DFT results

[hybrid DFT (HSE06)] ZB gallium arsenide, Si–O defect pair (Si(As)–O(As)), charge -1, spin 1/2, about C1 symmetry, nucleus: Ga with 4 As at 2.45 to 2.46 Å, 4.05 Å from the atom with the most spin, the higher in isotropic coupling's size of 2 such (remark: this charge is never the stable one; the isotropic part lacks core polarization): principal value of A(⁶⁹Ga) closest to zero = 137 MHz, ⁶⁹Ga A-tensor eigenvalue of intermediate magnitude = 139 MHz, ⁶⁹Ga A-tensor eigenvalue of largest magnitude = 156 MHz
[hybrid DFT (HSE06)] wurtzite gallium nitride (space group P63mc), Sn–Mn defect pair (Sn(Ga)–Mn(Ga)), charge +1, spin 2, about C1 symmetry, nucleus: Ga with 4 N at 1.94 to 1.95 Å, 3.12 Å from the atom with the most spin, mean of 2 alike (remark: the isotropic part lacks core polarization): principal value of A(⁶⁹Ga) closest to zero = 12.5 MHz, ⁶⁹Ga A-tensor eigenvalue of intermediate magnitude = 13.4 MHz, ⁶⁹Ga A-tensor eigenvalue of largest magnitude = 15.8 MHz